DFT-LDA run on 2H-molybdenum(IV) selenide, neutral Mo-on-Se antisite defect (Mo_Se), biaxially strained by +3.6% in the (0001) plane, supercell of 24 atoms, molybdenum-rich (remark: doubtful: it includes the strain energy of another functional's geometry) finished: formation energy E_f = 4.5 eV
r2SCAN meta-GGA run on Ge₃Si (C2/m), neutral Si-on-Ge antisite defect (Si_Ge) (site 2 of 2), Si-rich limit, 32-atom supercell under +0.8% (100) biaxial strain ({111} of the parent cubic lattice) (remark: doubtful: it includes the strain energy of another functional's geometry) finished: formation energy E_f = 0.1 eV
vdW-DF-C09 run on TaNbO5 (Pm), neutral O vacancy (site 5 of 5), 28-atom cell, from the pure elements finished: formation energy E_f = 6.3 eV
DFT-LDA run on W₂GeSi₃ (Pm), neutral Si-on-W antisite defect (Si_W) (next to 2 Ge and 8 Si), 24-atom cell, μi = μi(pure element) (remark: doubtful: it includes the strain energy of another functional's geometry) finished: formation energy E_f = 4.3 eV
PBE+D3(BJ) run on TiSnSe₄ (P3̄m1), neutral Ti-on-Sn antisite defect (Ti_Sn), 24-atom cell, μi = μi(pure element) finished: formation energy E_f = -1.9 eV
DFT-LDA run on W2B (I4/mcm), neutral B vacancy, 24-atom cell, W-rich (remark: doubtful: it includes the strain energy of another functional's geometry) finished: formation energy E_f = 1.3 eV
DFT (PBE) run on Ge₂SSe (Cm), neutral native Ge interstitial (Geᵢ), 36-atom cell, μi = μi(pure element) (remark: doubtful: it includes the strain energy of another functional's geometry) finished: formation energy E_f = 2.8 eV
r2SCAN meta-GGA run on CsCl-type potassium bromide, neutral K vacancy defect (Vac_K), K-rich limit, 32-atom supercell finished: formation energy E_f = 4.5 eV
SevenNet-0 (machine-learned potential) run on ilmenite-type zinc metatitanate (R3̄), neutral native O interstitial (Oᵢ), 40-atom cell, μi = μi(pure element) finished: formation energy E_f = 1.8 eV
DFT (PBEsol) run on Li₂ZrMoO₆ (R3), neutral Mo-on-Zr antisite defect (Mo_Zr), 40-atom cell, μi = μi(pure element) (remark: doubtful: it includes the strain energy of another functional's geometry) finished: formation energy E_f = 4.7 eV
PET-OMat-S (machine-learned potential) run on α-gallium sesquioxide (R3̄c), neutral native O interstitial (Oᵢ), Ga-rich limit, 40-atom supercell finished: formation energy E_f = 5.9 eV
r2SCAN meta-GGA run on beta-zirconium chloronitride, neutral O at an interstitial site (Oᵢ), 24-atom cell, μi = μi(pure element) (remark: doubtful: it includes the strain energy of another functional's geometry) finished: formation energy E_f = 1.0 eV
DFT (PBE) run on Mg₃ZnO₄ (Pm3̄m), neutral Zn-on-Mg antisite defect (Zn_Mg), 32-atom cell, μi = μi(pure element) (remark: doubtful: it includes the strain energy of another functional's geometry) finished: formation energy E_f = 2.7 eV
DFT (PBEsol) run on HfZrSi₂O₈ (I4̄m2), neutral Si vacancy defect (Vac_Si) (site 2 of 2), 36-atom cell, μi = μi(pure element) (remark: doubtful: it includes the strain energy of another functional's geometry) finished: formation energy E_f = 15.3 eV
PET-MAD-S 1.6 (machine-learned potential) run on ZrNb₃B₈ (P6/mmm), neutral native B interstitial (Bᵢ), 24-atom cell, μi = μi(pure element) finished: formation energy E_f = 5.2 eV
r2SCAN+rVV10 run on Mo₂SeTe₃ (P3m1), neutral Te vacancy defect (Vac_Te) (site 1 of 3), 24-atom cell, μi = μi(pure element) finished: formation energy E_f = 2.8 eV
r2SCAN meta-GGA run on W₄Se₅Te₃ (P1), neutral Se-on-W antisite defect (Se_W) (site 3 of 4), 24-atom cell, μi = μi(pure element) (remark: doubtful: it includes the strain energy of another functional's geometry) finished: formation energy E_f = 3.4 eV
PET-OMAD-S (machine-learned potential) run on MoSiC2 (P3m1), neutral Si vacancy (site 2 of 2), 32-atom cell, from the pure elements finished: formation energy E_f = 6.4 eV
MACE-MPA-0 (machine-learned potential) run on Fe2VN3 (P3m1), neutral V vacancy, 24-atom cell, from the pure elements finished: formation energy E_f = 2.8 eV
PET-MAD-S 1.6+D3(BJ) (machine-learned potential) run on Mg₂ZrTiS₆ (R3), neutral Mg-on-Zr antisite defect (Mg_Zr), 40-atom cell, μi = μi(pure element) finished: formation energy E_f = 3.6 eV
vdW-DF-C09 run on Co2SiO4 (Fd-3m), neutral Si-on-Co antisite, 28-atom cell, from the pure elements (remark: doubtful: it includes the strain energy of another functional's geometry) finished: formation energy E_f = -1.6 eV
DFT (PBE) run on NaNCO (R3m), neutral Na vacancy defect (Vac_Na), 32-atom cell, μi = μi(pure element) finished: formation energy E_f = 4.7 eV
PET-OMAD-S+D3(BJ) (machine-learned potential) run on W₂MoSi₆ (C222), neutral Mo-on-Si antisite defect (Mo_Si) (next to 3 Mo, 5 Si and 2 W), 36-atom cell, μi = μi(pure element) finished: formation energy E_f = 2.7 eV
MACE-MPA-0 (machine-learned potential) run on NaBiF6 (Fm-3m), neutral Na vacancy, 32-atom cell, from the pure elements finished: formation energy E_f = 6.5 eV